Simulation summary

Compound  Symmetry  System  Method  Remark  Result  observed
tetragonal Ti₂Ge  I4/mmm  Pb(Ge), 1 in 10  r²SCAN  -  lattice constant a 3.705 angstrom; unit-cell parameter c 14.44 angstrom; ⟨d⟩ from the doped site to its 9 NNs 2.826 angstrom; per-atom volume change ΔV/V_0 2.239 %  -
rhombohedral RbLi₂BiCl₆  R3̄  -  LDA  -  calculated band-gap energy 3.6 eV  -
monoclinic CaPbHgO₂Cl₂  Cm  -  HSE06  -  volume per atom 21 A^3/atom  -
monoclinic ZrMo₃C₂N₂  C2/m  -  mBEEF  -  density of states N(E) averaged over approximately E_F ± 0.2 eV 0.223 states/eV per atom  -
Fe₆Co₅Ni  -  (101̄0) thin film, about 10 Å thick ({211} on the underlying cubic axes), with Pt for the outermost Fe  HSE12s  -  density of states N(E) averaged over approximately E_F ± 0.2 eV 0.234 states/eV per atom; spin polarization near the Fermi level -4.40 %; largest single-site spin moment (m_max) 3.573 Bohr magnetons  -
hexagonal TiIrSi  P6̄m2  -  HSE06  -  volume per atom 14 A^3/atom  -
orthorhombic MgCuHfO₄  Imma  -  r²SCAN  -  net spin moment 0.1 Bohr magnetons per atom  -
tetragonal lithium gallate (LiGaO₂)  I4̄2d  (110) surface, 4.7 Å film  HSE06  -  calculated band-gap energy 4.1 eV  bulk LiGaO2 (orthorhombic, Pna21): band gap 5.6 eV
trigonal Mg₃Zn₅S₅Se₃  P3m1  Zn(Mg)× (site 3 of 3), 48-atom cell  HSE06  -  calculated largest E_g near the Fermi energy 2.623 eV; calculated HOMO-LUMO energy gap ΔE_HL 2.623 eV  -
monoclinic AuAsTe(001) surface  C2/m  13.1 Å film  SCAN+rVV10  -  density of states N(E) averaged over approximately E_F ± 0.2 eV 0.127 states/eV per atom  -
Ba3YHf2O9  P-3m1  neutral Hf vacancy, 30-atom cell  LDA  -  density of states N(E) averaged over approximately E_F ± 0.4 eV 0.985 states/eV per atom  -
orthorhombic CsRb₃Cd₂Sn₂Te₈  P222  -  HSE06  -  formation energy from the elements -0.8 eV per atom  -
monoclinic CsAuZnTe₂  C2/m  Hg(Zn), 1 in 6  PBEsol  -  ΔE_sub 0.5 eV  -
cubic Sr₄ScTi₃O₁₂  Im3̄m  Sc(Ti)×, 40-atom cell  r²SCAN  -  density of states N(E) averaged over approximately E_F ± 0.4 eV 0.441 states/eV per atom  -
ScFe2Pt9  P4/mmm  neutral Pt vacancy (site 3 of 4), 24-atom cell  PBEsol  not the ground state  density of states N(E) averaged over approximately E_F ± 0.4 eV 0.929 states/eV per atom; spin polarization near the Fermi level -21.46 %; net μ_spin per cell 17.03 Bohr magnetons; largest single-site spin moment (m_max) 3.328 Bohr magnetons  -
monoclinic MgH₄O₂At₂  C2/m  -  r²SCAN  -  calculated largest E_g near the Fermi energy 3.271 eV; calculated HOMO-LUMO energy gap ΔE_HL 3.271 eV  -